Calculated properties

When RbKI2Br4 (P-1) is calculated with r2SCAN+rVV10, the energy of formation is -1.03 eV/atom.

We ran r2SCAN on AcAgPo2 (P21/c) and found that its volume is 34.6 Å³/atom.

We ran r2SCAN, from the optical spectrum on intermetallic CsRbAu (Pnma) and found that its plasma energy of the free electrons is 1.90 eV.

We ran r2SCAN+rVV10 on the lead magnesium fluoride Pb2MgF6 (P-3m1) and found that its theoretical band gap is 5.20 eV.

We ran r2SCAN, for the best-conducting or the mean polarisation on BaAlSn (P-6m2) (remark: above a zero of ε1 at 0.76 eV that is too damped to count) and found that its energy of the lowest plasmon for the best-conducting or the mean polarisation is 10.78 eV.

When the strontium cadmium zinc oxide SrCdZnO3 (Cmcm) is calculated with r2SCAN, the net moment is 0.00 μB/atom.

We ran r2SCAN+D4 on Zn2(TeO3)Cl2 (Pccn) and found that its net moment is 0.00 μB/atom.

When the titanium manganese platinum carbide Ti2Mn3PtC (P4/mmm) is calculated with r2SCAN, the spin polarisation of the current is -2 %, the lowest plasma frequency of any direction is 3.00 eV, the highest plasma frequency of any direction is 4.58 eV, the resistivity times mean free path is 10.9 10⁻¹⁶ Ω m², the resistivity times mean free path, along the best axis is 8.9 10⁻¹⁶ Ω m² and the resistivity times mean free path, along the worst axis is 19.2 10⁻¹⁶ Ω m².

When Nb4PN2Cl2 (R3m) is calculated with PBE, the net moment is 0.00 μB/atom.

We ran r2SCAN+rVV10 on intermetallic Pt3Be4 (I4/mmm) (wavelength: 633, thickness: 10) and found that its reflectance at 633 nm is 54 %, its plasmonic quality −ε1/ε2 at 633 nm is 0.00, its lightness L* is 77, its redness a* is 2, its yellowness b* is 4 and its chroma C* is 5.

We ran r2SCAN on intermetallic Th2Zn (I4/mcm) and found that its net moment is 0.00 μB/atom.

When LiAsTe2 (Fd-3m) is calculated with r2SCAN, the mean mass of the heavier carrier is 0.37 mₑ.